Computed values

| crystal | system | theory | remark | result |
|---|---|---|---|---|
| In-Ga-Zn oxide (amorphous, 2:1:1 metal atomic ratio) | O atom (neighbours Ga at 1.92 Å (which has 4 O), In at 2.11 Å (5 O), In at 2.25 Å (6 O), In at 2.45 Å (5 O)), pristine, quenched model 3 | LAK ΔSCF on r2SCAN geometries | not checked against measurements; a learned potential made the glass | ΔBE(O 1s) relative to the O mean in the defect-free film 0.52 eV |
| free-standing (011) slab of polar orthorhombic (Pca21) HfO$_{2}$ with 8 cation layers | top and bottom surfaces each losing 3 O per 37 Å² cell and gaining 2 F per O lost, polar direction c | one-shot HSE06 on r2SCAN+rVV10 orbitals and geometries | not checked against measurements; the k-mesh can miss a band edge | bulk-referenced electron affinity (positive polarization face) 2.88 eV; electron affinity (EA) based on the bulk conduction band edge, on the face with negative polarisation charge 4.03 eV |